DFT results

formula	symmetry	method	result
Mg₂NbPt₃	P4/mmm, no. 123	DFT (r2SCAN)	states at Fermi level with spin-orbit coupling 0.41 per eV per atom; cohesive energy with spin-orbit coupling 5.00 eV/atom
AgBiCu₂F₈	I422, no. 97	DFT (r2SCAN)	electron mass (in the ab plane) 13 m_e; electron mass (along c) 35 m_e
Ag₂HgSiS₄	I4̄2m, no. 121	DFT (r2SCAN)	shear modulus 16.6 GPa; Young's modulus 45.7 GPa; Poisson ratio 0.38; density 5.30 g/cm³; hydrostatic bulk modulus 62.8 GPa; universal anisotropy index 0.52
K₂SnO₃	Pnma, no. 62	DFT (r2SCAN)	electrons per atom (filled shells, O 2p) 5.1; band centre from the valence band top (filled shells, O 2p) -1.37 eV